r²SCAN gives the (012) surface of Ru2Si (space group Pnma) a surface energy σ of 2.5 J/m^2.
r²SCAN gives a (01-1)-oriented surface of PtSi51 (space group P1) a surface energy σ of 1.6 J/m^2.
GGA-PBE predicts that a (0001)-oriented surface of CsPtSb (space group P63/mmc) has a surface energy σ of 0.3 J/m^2.
GGA-PBE predicts that a (0001)-oriented surface of LiRh (space group P-6m2) (same facet, different termination) has a surface energy σ of 1.6 J/m^2.
r2SCAN+rVV10 predicts that a (001)-oriented surface of scheelite strontium tungsten oxide has a surface energy σ of 0.7 J/m^2.
r²SCAN gives a (001)-oriented surface of AgBa2Pt (space group P21/m) a surface energy σ of 0.3 J/m^2.
GGA-PBE predicts that a (001)-oriented surface of N6Sr2Ta3 (space group C2/m) has a surface energy σ of 0.7 J/m^2.
r²SCAN gives a (111)-oriented surface of Be4N12P6S (space group I-43m) (remark: may be polar) a surface energy σ of 2.2 J/m^2.
r²SCAN predicts that a (001)-oriented surface of Ga2Ir3Sn2 (space group I4/mmm) has a surface energy σ of 0.1 J/m^2.
r2SCAN+rVV10 gives a (100)-oriented surface of AuBaP (space group Cmcm) a surface energy σ of 0.6 J/m^2.
r²SCAN gives a (010)-oriented surface of NO2PtRh (space group P21/c) a surface energy σ of 1.6 J/m^2.
r²SCAN gives a (151)-oriented surface of NiScSi3 (space group Cmmm) (NM calculation) a surface energy σ of 1.7 J/m^2.
r²SCAN gives a (331)-oriented surface of AuPtSr2 (space group Fm-3m) a surface energy σ of 0.7 J/m^2.
r²SCAN predicts that a (0001)-oriented surface of Al3Ca4Si3 (space group P-3m1) (same facet, different termination) has a surface energy σ of 0.5 J/m^2.
r2SCAN+rVV10 predicts that a (010)-oriented surface of BaO5Os (space group Cm) has a surface energy σ of 0.1 J/m^2.
r²SCAN gives a (010)-oriented surface of CuRu2Sn3Ta3 (space group Cc) a surface energy σ of 2.0 J/m^2.